Simulation summary

the elementary step *SiClI₂ → *SiClI + *I on tetragonal-phase MoSi₂(110) with mixed Mo/Si termination was studied in rev-vdW-DF2 (remark: this method missed its lab check; further bonds break past the saddle; the top lies below the separated reactants or products), where its ETS − EIS, with the adsorbed reactant as initial state equals 0.12 eV. Within RPBE//rev-vdW-DF2, the dissociation of adsorbed NBN into adsorbed BN and N on Rh(211) (remark: the barrier may be too low, as DFT didn't follow the whole path) is found to have an ETS − EIS, with the adsorbed reactant as initial state of 0.57 eV. Within rev-vdW-DF2, the surface dissociation step SiCl₂F₂* + * → SiCl₂F* + F* on Ni/Si-terminated NiSi(111) (remark: this method missed its lab check; the saddle is mainly another motion than the bond's breaking) is found to have an ETS − EIS, with the adsorbed reactant as initial state of 0.72 eV and a saddle-point energy with respect to the gaseous reactant of 0.39 eV. the surface dissociation step CH₂C* + * → CHC* + H* on Al/Ir-terminated IrAl(110) was studied in optB88-vdW//rev-vdW-DF2 (remark: the same calculation in rev-vdW-DF2 missed its lab check), where its ETS − EIS, with the adsorbed reactant as initial state equals 1.15 eV. the reaction MoH2(EtCp)2* → MoH2(cyclo[C(CH2CH2)CHCHCHCH])(EtCp)* + H* on Mo(110) was studied in r2SCAN+rVV10//rev-vdW-DF2 (remark: the same calculation in rev-vdW-DF2 missed its lab check; it probably has a faster way to split), where its ETS − EIS, with the adsorbed reactant as initial state equals 0.72 eV and its saddle-point energy with respect to the gaseous reactant equals -4.50 eV. Within rev-vdW-DF2, the reaction Ru(EtCp)2* → Ru(EtCp)* + (EtCp)* on Ru(0001) precovered with 7.5 O per nm² (1.59 nm² cell) (remark: this method missed its lab check on clean surfaces' barriers; DFT didn't follow the whole path) is found to have an ETS − EIS, with the adsorbed reactant as initial state of 1.76 eV and a saddle-point energy with respect to the gaseous reactant of 0.44 eV. the reaction TiCl4* → TiCl3* + Cl* on Si-terminated C54-TiSi2(111) precovered with 8.8 Si per nm² (1.36 nm² cell) was studied in RPBE//rev-vdW-DF2 (remark: the reactant is unbound in this method, so this means little), where its ETS − EIS, with the adsorbed reactant as initial state equals 0.60 eV. Within RPBE//rev-vdW-DF2, the surface dissociation step CH₃CH(CH)CH₃* + * → CH₃CH(C)CH₃* + H* on Al/Co-terminated CoAl(110) is found to have an ETS − EIS, with the adsorbed reactant as initial state of 0.02 eV. Within optB88-vdW//rev-vdW-DF2, the reaction IrO(EtCp)* → Ir(EtCp)* + O* on Ir(111) (remark: the same calculation in rev-vdW-DF2 missed its lab check) is found to have an ETS − EIS, with the adsorbed reactant as initial state of 0.37 eV. Within optB88-vdW//rev-vdW-DF2, the dissociation of adsorbed CH₂C(O)N into adsorbed CH₂CN and O on Cu(111) (remark: the same calculation in rev-vdW-DF2 missed its lab check) is found to have an ETS − EIS, with the adsorbed reactant as initial state of 0.81 eV. Within r2SCAN+rVV10//rev-vdW-DF2, the elementary step cyclo[CH(SiI₂)CHCHCHCH]* ⟶ cyclo[CH(SiI)CHCHCHCH]* + I* on the Ru/Si-terminated (110) facet of RuSi in the CsCl structure (remark: the same calculation in rev-vdW-DF2 missed its lab check) is found to have an ETS − EIS, with the adsorbed reactant as initial state of 0.22 eV. the dissociation of adsorbed CH₃CHOH into adsorbed CH₃CHO and H on W(110) was studied in rev-vdW-DF2 (remark: this method missed its lab check), where its ETS − EIS, with the adsorbed reactant as initial state equals 0.52 eV. Within RPBE//rev-vdW-DF2, the reaction Ni(CH2CCH2)* → Ni* + CH2CCH2* on Ni-terminated δ-Ni2Si(100) (axes b < a < c) is found to have an ETS − EIS, with the adsorbed reactant as initial state of 0.39 eV. the elementary step CCCCC* → CCC* + C2* on Al-terminated γ-phase TiAl(110) was studied in r2SCAN+rVV10//rev-vdW-DF2 (remark: the same calculation in rev-vdW-DF2 missed its lab check; the saddle has no imaginary mode on a rigid slab; the barrier may be too low, as DFT didn't follow the whole path; the slab's lower magnetic state isn't used), where its ETS − EIS, with the adsorbed reactant as initial state equals 1.36 eV. the reaction Sc(Me-amd)Cp2* → Sc(CH3NC(CH3)NCH2)Cp2* + H* on Al/Sc-terminated Al3Sc(111) (Me-amd: N,N'-dimethylacetamidinate) was studied in r2SCAN+rVV10//rev-vdW-DF2 (remark: the same calculation in rev-vdW-DF2 missed its lab check), where its ETS − EIS, with the adsorbed reactant as initial state equals 1.34 eV and its saddle-point energy with respect to the gaseous reactant equals 0.04 eV. the surface dissociation step HCN* + * → CH* + N* on Al/Rh-terminated RhAl(110) was studied in rev-vdW-DF2 (remark: this method missed its lab check), where its ETS − EIS, with the adsorbed reactant as initial state equals 1.79 eV and its saddle-point energy with respect to the gaseous reactant equals 0.46 eV. surface decomposition of SiFI* to SiF* + I* on the Si termination of Mo₃Si(110) was studied in rev-vdW-DF2 (remark: this method missed its lab check), where its ETS − EIS, with the adsorbed reactant as initial state equals 0.19 eV. the decomposition of surface-bound cyclopentadienyl into an adsorbed CCHCHCHCH ring and one hydrogen adatom on the silicon-terminated (101̄2) face of NbSi₂ was studied in optB88-vdW//rev-vdW-DF2 (remark: the same calculation in rev-vdW-DF2 missed its lab check), where its ETS − EIS, with the adsorbed reactant as initial state equals 0.99 eV. Within rev-vdW-DF2, CH₂C(O)CHCC* → CCCHCO* + CH₂* on Co(0001) (remark: this method missed its lab check) is found to have an ETS − EIS, with the adsorbed reactant as initial state of 0.65 eV. the reaction Pt(CH2CHCH2)2* → Pt(CH2CHCH2)(CH2CHCH)* + H* on Si-terminated PtSi(011) (axes b < a < c) was studied in optB88-vdW//rev-vdW-DF2 (remark: the same calculation in rev-vdW-DF2 missed its lab check; the barrier may be too low, as DFT didn't follow the whole path), where its ETS − EIS, with the adsorbed reactant as initial state equals 1.03 eV and its saddle-point energy with respect to the gaseous reactant equals -2.90 eV. Within rev-vdW-DF2, the decomposition of adsorbed TaNBr₄ to adsorbed TaNBr₃ and adsorbed Br on the nitrogen-terminated (101̄1) face of ε-TaN (remark: this method missed its lab check) is found to have an ETS − EIS, with the adsorbed reactant as initial state of 0.18 eV. Within RPBE//rev-vdW-DF2, the reaction Ti(N(CH3)2)2* → Ti(N(CH3)2)* + N(CH3)2* on Al-terminated Al3Ti(110) is found to have an ETS − EIS, with the adsorbed reactant as initial state of 1.13 eV. the surface dissociation step CH₃F* + * → CH₃* + F* on Al/Ni-terminated NiAl(110) was studied in optB88-vdW//rev-vdW-DF2 (remark: the same calculation in rev-vdW-DF2 missed its lab check), where its ETS − EIS, with the adsorbed reactant as initial state equals 0.63 eV and its saddle-point energy with respect to the gaseous reactant equals 0.33 eV. Within r2SCAN+rVV10//rev-vdW-DF2, the reaction hfac* → CF3CCHC(CF3)O* + O* on Al-terminated θ-CuAl2(001) (hfac: hexafluoroacetylacetonate) (remark: the same calculation in rev-vdW-DF2 missed its lab check; the surface itself rearranges) is found to have an ETS − EIS, with the adsorbed reactant as initial state of 0.23 eV.